DFT results

- yttrium pentaphosphate (YP5O14) (Pnma, no. 62): r²SCAN hole effective mass along [100] 8.9 m_0, effective hole mass along the crystallographic c axis 15 m_0, m_h* (∥ b) 24 m_0